Computed values

[r2SCAN+rVV10] Na5Mg10In4GaTe20 (P2_1), (201) surface (remark: perhaps lowered by a distortion): surface formation energy = 0.42 J/m^2
[r²SCAN] Cs3WAsSe3 (Pnma), (010) surface: surface formation energy = 0.16 J/m^2
[r²SCAN] K3Sr2Ca2Bi3F20 (Cmmm), (131) surface: surface formation energy = 0.39 J/m^2
[r²SCAN] NaLa2SbO6 (P2_1/c), (011) surface, another termination (remark: perhaps lowered by a distortion): surface formation energy = 1.27 J/m^2
[r²SCAN] Li12Ge2S5 (R-3m), (10-14) surface: surface formation energy = 0.51 J/m^2
[r2SCAN+rVV10] Na2LuBiTe4 (P2/c), (100) surface: surface formation energy = 0.45 J/m^2
[r2SCAN+rVV10] BaHgS2 (Pmc2_1), (110) surface: surface formation energy = 0.63 J/m^2
[r²SCAN] YScSe3 (R3c), (01-12) surface: surface formation energy = 0.51 J/m^2